Calculated properties

crystal & symmetry & theory & remark & ΔE$_{f}$ [eV/atom] \\
\hline
CdIn$_{2}$HfO$_{6}$ & P$\bar{6}$m2 & r2SCAN & - & -2.1 \\
PbWS$_{2}$Te$_{2}$ & P3m1 & SevenNet-0 (machine-learned potential) & doubtful: it includes the strain energy of another functional's geometry & -0.4 \\
ScGe$_{2}$SbS$_{5}$ & P3m1 & rev-vdW-DF2 & - & -0.8 \\
ordered TaW$_{0.5}$Mo$_{0.5}$Se$_{4}$ & P3m1 & PBE & doubtful: it includes the strain energy of another functional's geometry & -0.7 \\
SnCdSeTe & Pmm2 & PBE & - & -0.3 \\
Ti$_{2}$HfCN$_{2}$ & P3m1 & SCAN & doubtful: it includes the strain energy of another functional's geometry & -1.7 \\
BAlNAs & Pmc2$_{1}$ & MACE-MPA-0 (machine-learned potential) & - & -0.4 \\
ordered IrAl$_{0.25}$Ga$_{0.75}$ & Im$\bar{3}$m & PBE & - & -0.5 \\